Computed values

r2SCAN run on AlPt3Mg2 in Cmmm, No. 65 finished: unit-cell parameter a = 4.131 Å, unit cell dimension b = 12.39 Å, lattice parameter c = 7.057 Å
r2SCAN run on Mg2PdAu6 in C2/m finished: unit-cell parameter a = 12.45 Å, unit cell dimension b = 3.955 Å, lattice parameter c = 6.565 Å